First-principles data

DD-r²SCAN predicts that an interstitial Co atom in monoclinic hafnium dioxide (overall spin moment 1 μB when the defect charge is 0, 0 μB when it is -1) (remark: such values missed their lab check) has a vertical excitation energy from the defect level to the CBM, initial charge state -1 of 1.69 eV.